Computed values

Calculations on the Br_O defect (site 4 of 5) in Sr2Ta2O7 (Cmcm, No. 63) (site fraction 1/28) with r2SCAN+D3(BJ) yield a substitution energy of 4.1 eV.
Calculations on the S_Se defect (site 6 of 7) in Hf3Zr2Se7Te3 (P3m1, No. 156) (site fraction 1/21) with SevenNet-l3i5 (machine-learned potential) (remark: doubtful: it includes the strain energy of another functional's geometry) yield a substitution energy of -0.4 eV.
With HSE, we obtain for the Ag_Pd defect in Be12Pd (I4/mmm, No. 139) (site fraction 1/4) a substitution energy of 2.7 eV.
Calculations on B substituting for N (next to 4 Al) in WMoAl2N4 (P3m1) (1 in 16) with GGA-PBEsol (remark: doubtful: the cell isn't fully relaxed) yield a substitution energy of 6.9 eV.
With HSE, we obtain for the Zn_In defect in Sc3InS (R-3m, No. 166) (site fraction 1/7) (remark: doubtful: it includes the strain energy of another functional's geometry) a substitution energy of 1.0 eV.
Calculations on the In_Ga defect in Zr2GaC (R3m, No. 160) (site fraction 1/7) with vdW-DF2 (remark: doubtful: it includes the strain energy of another functional's geometry) yield a substitution energy of 0.4 eV.
With MACE-MPA-0 (machine-learned potential), we obtain for the Cu_Zn defect (site 2 of 2) in Cd2ZnTe3 (P1, No. 1) (site fraction 1/4) a substitution energy of 0.8 eV.
Calculations on Bi substituting for W (15-fold site) in W5Si3 (C2/c) (1 in 20) with HSE yield a substitution energy of 4.7 eV.
With GGA-PBEsol, we obtain for the Ag_Rh defect in Y3RhSi3 (P-1, No. 2) (site fraction 1/4) a substitution energy of 1.6 eV.
Calculations on the Sr_La defect in LaYBi (I4/mmm, No. 139) (site fraction 1/10) with r²SCAN yield a substitution energy of 0.6 eV.
Calculations on the Cd_Zn defect in MgZn2S3 (Cm, No. 8) (site fraction 1/10) with r²SCAN yield a substitution energy of 0.4 eV.
Calculations on the Cu_Pd defect in FeSi-type PdAl (site fraction 1/16) with MACE-MPA-0 (machine-learned potential) yield a substitution energy of 1.4 eV.
Calculations on the Sn_Ge defect in Ni2Ge (P6_3/mmc, No. 194) (site fraction 1/12) with TM (remark: doubtful: it includes the strain energy of another functional's geometry) yield a substitution energy of 0.5 eV.
Calculations on N substituting for O (next to 1 Ti and 2 V) in TiVO4 (I41md) (1 in 24) with GGA-PBEsol yield a substitution energy of 3.2 eV.
With optB88-vdW, we obtain for the Ga_Hg defect (site 3 of 3) in Cd2Hg3Zn2Te7 (P1, No. 1) (site fraction 1/6) (remark: doubtful: it includes the strain energy of another functional's geometry) a substitution energy of -0.1 eV.
With r²SCAN, we obtain for the Ni_Co defect in MgTaRuCo (F-43m, No. 216) (site fraction 1/8) a substitution energy of 0.0 eV.